Calculated properties

- Y3NiAl3Ge2 (space group P31m, trigonal), Ga replacing Ge (GaGe), 1 in 6: r2SCAN D(E) averaged from about 0.4 eV below to about 0.4 eV above EF 0.415 states/eV per atom
- HfZrCu6 (space group Pmm2, orthorhombic), Fe replacing Cu (FeCu) (site 3 of 4), 1 in 24: HSE06 D(E) averaged from about 0.4 eV below to about 0.4 eV above EF 0.384 states/eV per atom
- NaRuBi2O6 (space group R3, rhombohedral), neutral antisite Ru on the Bi sublattice (RuBi) (site 1 of 2), 30-atom cell: optB88-vdW D(E) averaged from about 0.4 eV below to about 0.4 eV above EF 0.547 states/eV per atom
- ZrIn2Ga (space group P4/mmm): AM05 D(E) averaged from about 0.4 eV below to about 0.4 eV above EF 0.435 states/eV per atom
- Ba2Sr3InGa5 (space group P-6m2, hexagonal), Pb replacing Ga (PbGa) (3-fold site), 1 in 20: LDA D(E) averaged from about 0.4 eV below to about 0.4 eV above EF 0.574 states/eV per atom
- Hf5Si3 (space group P6_3/mcm, hexagonal), Sc replacing Hf (ScHf) (15-fold site), 5% Sc: r2SCAN-L D(E) averaged from about 0.4 eV below to about 0.4 eV above EF 0.478 states/eV per atom
- BaGa (space group I4/mmm, tetragonal): HSE06 (remark: doubtful: the cells may differ in a second way, such as a distortion that only some of them made, so their differences needn't come from the stated change) D(E) averaged from about 0.4 eV below to about 0.4 eV above EF 0.645 states/eV per atom
- Ti2CrPt2CuAl2 (space group P-4m2, tetragonal), Mg replacing Ti (MgTi), 1 in 8: HSE06 D(E) averaged from about 0.4 eV below to about 0.4 eV above EF 0.299 states/eV per atom
- Mg4Rh2AuCu (space group R-3m, rhombohedral), Sn replacing Mg (SnMg) (14-fold site), 1 in 16: PBEsol D(E) averaged from about 0.4 eV below to about 0.4 eV above EF 0.401 states/eV per atom
- Cu3AsS3Se (space group Cm, monoclinic): HSE12s D(E) averaged from about 0.4 eV below to about 0.4 eV above EF 0.002 states/eV per atom
- RuRh4 (space group C2/m, monoclinic), neutral Rh monovacancy (VRh), 30-atom cell: N12 D(E) averaged from about 0.4 eV below to about 0.4 eV above EF 1.324 states/eV per atom
- Mo4MnB2Si (space group Fmmm, orthorhombic), neutral B interstitial (B_i), 32-atom cell: r2SCAN (remark: not the ground state) D(E) averaged from about 0.4 eV below to about 0.4 eV above EF 0.505 states/eV per atom, spin polarisation near the Fermi level 13.07 %, total spin magnetic moment of the cell 10.2 Bohr magnetons, largest single-site spin moment (m_max) 2.635 Bohr magnetons
- Si11C3 (space group Cm), Sb substituting for Si (site 7 of 11), 1 in 33: r2SCAN D(E) averaged from about 0.4 eV below to about 0.4 eV above EF 0.141 states/eV per atom
- Ta4TiC5 (space group R-3m, rhombohedral), B replacing C (BC) (site 2 of 3), 1 in 20: r2SCAN+SOC D(E) averaged from about 0.4 eV below to about 0.4 eV above EF 0.296 states/eV per atom
- In2BiO2 (space group Fmmm): r2SCAN D(E) averaged from about 0.4 eV below to about 0.4 eV above EF 0.293 states/eV per atom
- Y5Ge3 (space group P6_3/mcm, hexagonal): OFR2 D(E) averaged from about 0.4 eV below to about 0.4 eV above EF 0.577 states/eV per atom
- CuHf2Bi3 (space group P-4m2): r2SCAN D(E) averaged from about 0.4 eV below to about 0.4 eV above EF 0.531 states/eV per atom
- A15 Nb3Al (space group Pm-3n), Li substituting for Al, 12.5% Li: PBEsol D(E) averaged from about 0.4 eV below to about 0.4 eV above EF 1.263 states/eV per atom
- Sc3Pd2In4 (space group P3, trigonal): rMS-RPBEl D(E) averaged from about 0.4 eV below to about 0.4 eV above EF 0.397 states/eV per atom
- SrZr2Pt2 (space group I4/mmm, tetragonal), neutral Pt monovacancy (VPt), 25-atom cell: OFR2 D(E) averaged from about 0.4 eV below to about 0.4 eV above EF 0.726 states/eV per atom
- Sc9In3N2 (space group P-3m1, trigonal), Bi replacing In (BiIn) (site 2 of 2), 1 in 6: r2SCAN D(E) averaged from about 0.4 eV below to about 0.4 eV above EF 0.836 states/eV per atom
- Nb4VMo3Cr16 (space group P-43m, cubic): r2SCAN D(E) averaged from about 0.4 eV below to about 0.4 eV above EF 1.187 states/eV per atom, excess enthalpy over a mechanical mixture of F-43m NbVCr4 and F-43m NbMoCr4 0.216 meV/atom
- In4BSb5 (space group Cm, monoclinic), Cd replacing In (CdIn) (site 1 of 2), 1 in 12: HSE06 D(E) averaged from about 0.4 eV below to about 0.4 eV above EF 0.165 states/eV per atom
- Y3Cu (space group P4/mmm, tetragonal), Au replacing Cu (AuCu), 12.5% Au: r2SCAN D(E) averaged from about 0.4 eV below to about 0.4 eV above EF 1.262 states/eV per atom